Computed values

With DFT-PBEsol, we obtain for Ga3Al2N2P3 in Cm an atomic volume of 16 Å³/atom.

With DFT-r2SCAN, we obtain for Mo6NbTa5(001) in Immm, No. 71 (13.5 Å thick) an average distance from each atom to its closest neighbor of 2.744 angstrom, a film thickness (nucleus to nucleus) of 11.31 angstrom and a shortest nearest-neighbor distance of 2.702 angstrom.

Calculations on HfSn2S5Se in Cm with r2SCAN+D3(BJ) yield an atomic volume of 23 Å³/atom.

With DFT-r2SCAN, we obtain for Ni2Ti in Fmmm, No. 69 an atomic volume of 12 Å³/atom.

Calculations on the Hf_Ta defect in FeRuScTa in F-43m, No. 216 (1-in-8 replacement) with OFR2 (remark: doubtful) yield a near-Fermi-level density of states (DOS, window half-width ≈ 0.4 eV) of 0.252 states/eV per atom.

Calculations on LiO4RbW(100) in I-4, No. 82 (14.4 Å thick) with DFT-HSE06 yield a surface formation energy of 0.3 J m-2.

Calculations on a free-standing 2D crystal of ordered MoS1.5Te0.5 in C2/m, No. 12 (3-layer-thick film) with DFT (LDA) (remark: doubtful) yield an electron affinity of 4.0 eV.

Calculations on AuRu2Ti3 in P4/mmm, No. 123 with DFT-PBEsol yield a theoretical electronic band gap of 0.0 eV.

With DFT-PBEsol, we obtain for the (001) surface of ZrIr2 in I41/amd (12.3 Å film) a surface formation energy of 2.6 J m-2.

Calculations on a (001) slab of ordered Mg2In2.5Ga0.5 (thickness t ≈ 14 Å (ordered-cell indices), Pb substitution at the outermost In sites) with HISS yield a theoretical electronic band gap of 0.0 eV.

With GAM, we obtain for the In_W defect in AlO4W in Cmmm, No. 65 (1-in-4 replacement) (remark: doubtful: a missing or small moment may come from starting with too little spin, or none) a near-Fermi-level density of states (DOS, window half-width ≈ 0.4 eV) of 0.149 states/eV per atom.

Calculations on the W_Se defect (site 1 of 3) in HfSe3 in P21/m, No. 11 (1-in-24 replacement) with rVV10 yield a near-Fermi-level density of states (DOS, window half-width ≈ 0.4 eV) of 0.235 states/eV per atom.

With HLE17, we obtain for the Br_O defect in β-cristobalite O2Si in I-42d, No. 122 (1-in-16 replacement) a theoretical widest gap in the density of states around EF of 2.876 eV and a theoretical occupied-unoccupied gap of 2.051 eV. In the lab, undoped O2Si (amorphous) shows a band gap of 8.9 eV (approximate).

Calculations on AgPd4(001) in Immm, No. 71 (6.9 Å thick) with DFT-PBEsol yield a theoretical electronic band gap of 0.0 eV.

Calculations on Co2CuHf3(110) in P4/mmm, No. 123 (8.9 Å thick) with v2-sregTM yield a near-Fermi-level density of states (DOS, window half-width ≈ 0.2 eV) of 0.852 states/eV per atom.

Calculations on La2AlInO2 in P4mm with DFT-r2SCAN yield an atomic volume of 23 Å³/atom.

Calculations on IrSi2Y2(100) in P4/mbm, No. 127 (6.4 Å thick) with r2SCAN+SOC yield a surface formation energy of 1.6 J m-2.

With DFT-r2SCAN, we obtain for F2Ra2Te(100) in I4/mmm, No. 139 (6.6 Å thick) an average distance from each atom to its closest neighbor of 2.794 angstrom, a film thickness (nucleus to nucleus) of 4.434 angstrom and a shortest nearest-neighbor distance of 2.523 angstrom.

With DFT (LDA), we obtain for the (001) surface of VIr2 in I41/amd (5.8 Å film) a near-Fermi-level density of states (DOS, window half-width ≈ 0.2 eV) of 1.457 states/eV per atom and a maximum spin magnetic moment on a single atom of 0.000 μ_B.

With WC, we obtain for a neutral C interstitial in Y3Au2Ag3 in P31m (24-atom cell, from the pure elements) (remark: doubtful: it includes the strain energy of another functional's geometry) a ΔEf of 1.7 eV.

Calculations on the Mn_Fe defect in FePt3 in P4/mmm, No. 123 (1-in-8 replacement) with DFT-r2SCAN yield a ΔE_sub of -0.9 eV.

Calculations on a neutral Ca vacancy in Ca2RuRh3Si4 in P-4m2 (30-atom cell) with DFT-r2SCAN yield an avg. 1NN radial relaxation around the defect (+ outward, − inward) of -0.011 angstrom and a displacement d_max of the most displaced host atom of 0.029 angstrom.

With DFT-r2SCAN, we obtain for Au4Pd2Sr(100) in I4/mmm, No. 139 (3.5 Å thick) an average distance from each atom to its closest neighbor of 2.808 angstrom, a film thickness (nucleus to nucleus) of 2.747 angstrom and a shortest nearest-neighbor distance of 2.679 angstrom.

With AM05, we obtain for NiPd2Te6 in P-31m, No. 162 an E_form of -0.2 eV per atom.

Calculations on Br2ORb4 in I4/mmm, No. 139 with DFT-HSE06 yield an E_form of -1.5 eV per atom.

With DFT-HSE06, we obtain for the O_i^0 defect in Pt12SnY3 in P4/mmm, No. 123 (32 atoms per supercell, pure elements as reference) (remark: doubtful: it includes the strain energy of another functional's geometry) a ΔEf of 1.0 eV.

Calculations on the P_Al^0 defect (site 1 of 2) in Al3Ga4P7 in Imm2, No. 44 (28 atoms per supercell, pure elements as reference) with DFT-r2SCAN yield a ΔEf of 3.6 eV.

With DFT-r2SCAN, we obtain for the Bi_Ti defect (site 2 of 2) in N7Ti3Zr4 in P-1, No. 2 (1-in-6 replacement) a ΔE_sub of 8.0 eV.

With DFT-PBEsol, we obtain for the Sr_K defect in cubic perovskite KO3Ta (1-in-8 replacement) a theoretical widest gap in the density of states around EF of 2.281 eV and a theoretical occupied-unoccupied gap of 0.000 eV. Experiment gives undoped KO3Ta (perovskite, Pm-3m) a band gap of 3.5 eV.

Calculations on a neutral Pd vacancy in Sc3PdAg2 in P4/mmm (24-atom cell) with DFT-r2SCAN yield a near-Fermi-level density of states (DOS, window half-width ≈ 0.4 eV) of 0.841 states/eV per atom.

Calculations on the Al_Zr^0 defect in Al2GaZr in I4/mmm, No. 139 (calculated in a cell of 36 atoms) with PBEsol+SOC yield a near-Fermi-level density of states (DOS, window half-width ≈ 0.4 eV) of 0.323 states/eV per atom.

With AM05, we obtain for ORb2(11-20) in R-3m, No. 166 (8.3 Å thick) an IP of 1.2 eV.